Simulation summary

TbNiAl₂ [Cmcm] was studied in DFT (r2SCAN), where its interband ε2 (0.5 eV) equals 38, its interband ε2 (0.75 eV) equals 22, its interband ε2 (1 eV) equals 20, its interband ε2 (1.25 eV) equals 31, its interband ε2 (1.5 eV) equals 28 and its interband ε2 (2 eV) equals 19.

ScCu₂Al₂ [I4/mmm] was studied in DFT (r2SCAN), where its interband ε2 (3 eV) equals 13 and its interband ε2 (5 eV) equals 9.3.

Within DFT (r2SCAN), SmMn₂Si₂ [I4/mmm] is found to have an interband ε2 (3 eV) of 13 and an interband ε2 (5 eV) of 10.

Sc₄ON₃ [Pm3̄m] was studied in DFT (r2SCAN), where its interband ε2 (0.5 eV) equals 18, its interband ε2 (0.75 eV) equals 3.9, its interband ε2 (1 eV) equals 1.5, its interband ε2 (1.25 eV) equals 0.85, its interband ε2 (1.5 eV) equals 0.56 and its interband ε2 (2 eV) equals 0.39.